At the r2SCAN level, YScPd4Al2 in P-6m2 shows an Y 4d orbital occupancy per atom of 1.9, a mean energy of the filled yttrium 4d states measured from the Fermi level of -2.49 eV, a Sc 3d orbital occupancy per atom of 1.7, a mean energy of the filled scandium 3d states measured from the Fermi level of -2.28 eV, a Pd 4d orbital occupancy per atom of 9.3 and a mean energy of the filled palladium 4d states measured from the Fermi level of -3.58 eV.
At the r2SCAN+rVV10 level, La4Se7Y in Cm shows a La 5d orbital occupancy per atom of 1.8, a La 4f orbital occupancy per atom of 0.2, a mean energy of the filled lanthanum 4f states measured from the Fermi level of -3.07 eV, an Y 4d orbital occupancy per atom of 1.8, a Se 4p orbital occupancy per atom of 4.6 and a mean energy of the filled selenium 4p states measured from the Fermi level of -3.77 eV.